DFT results

[r²SCAN+rVV10] α-cristobalite SiO2(101) with 4.9 single silanols per nm², band of the bend of OH bonded to Si (the higher in wavenumber of 2 such; one mode per cell) at the reacting site before the step Zn-O-H* + HfCl4 → Zn-O-HfCl3* + HCl (earlier: ZnMe2 binds at O-H and loses Me as CH4, then H2O replaces the grafted group's Me with OH, releasing CH4), 1.6 nm² cell (remark: such values missed their lab check in r2SCAN+rVV10): harmonic wavenumber = 1152 cm-1, harmonic wavenumber with D in place of H = 843 cm-1